V_OH defect (one H inside an O vacancy) in a-In-Ga-Sn-O with In:Ga:Sn = 1:1:1 (Fermi level at the CB minimum, reservoirs ½O2 and ½H2) was studied in DD-PBE0 (remark: a learned potential made the glass; not checked against measurements), where its standard deviation of the formation energy over sites, charge state +1 equals 0.23 eV. H_i defect in amorphous In-Si oxide, cation ratio In:Si = 5:1 (Fermi level at the conduction band edge, relative to ½H2) was studied in DD-PBE0 (remark: a learned potential made the glass; not checked against measurements; some of its traps are shallow in r2SCAN, and may ionise in a larger cell), where its standard deviation of the formation energy over sites, charge state -1 equals 0.44 eV. a single F-for-O substitution in an amorphous oxide with cation composition In:Ga:Zn = 10:1:1 (Fermi level at the CB minimum, reservoirs ½F2 and ½O2) was studied in HSE06 hybrid DFT (remark: a learned potential made the glass; not checked against measurements; some sites trap no further electrons), where its standard deviation of the formation energy over sites, charge state +1 equals 0.31 eV. Within HISS, oxygen vacancy (V_O) in amorphous indium tungsten oxide with In:W = 5:1 (Fermi level at the conduction band edge, relative to ½O2) (remark: a learned potential made the glass; not checked against measurements; single trapped electrons weren't searched, and may be lower in hybrids; at some sites another trap is over 1 eV lower) is found to have a standard deviation of the formation energy over sites, charge state 0 of 0.82 eV. Within r2SCAN meta-GGA, amorphous gallium zinc oxide (2:1 Ga:Zn) with one O replaced by N (Fermi level at the CB minimum, reservoirs ½N2 and ½O2) (remark: a learned potential made the glass; not checked against measurements, and a related check on crystals missed; a single hole may be bound too weakly) is found to have a standard deviation of the formation energy over sites, charge state 0 of 0.17 eV. interstitial O in amorphous In-Ga-Zn oxide (In:Ga:Zn = 4:1:1) (Fermi level at the conduction band minimum, against ½O2) was studied in DD-PBE0 (remark: a learned potential made the glass; not checked against measurements, and a related check on crystals missed), where its standard deviation of the formation energy over sites, charge state 0 equals 0.24 eV and its standard deviation of the formation energy over sites, charge state -2 equals 0.32 eV. amorphous gallium zinc oxide (5:1 Ga:Zn) with one O replaced by Cl (Fermi level at the CB minimum, reservoirs ½Cl2 and ½O2) was studied in r2SCAN meta-GGA (remark: a learned potential made the glass; not checked against measurements), where its standard deviation of the formation energy over sites, charge state +1 equals 0.55 eV and its standard deviation of the formation energy over sites, charge state -1 equals 0.81 eV.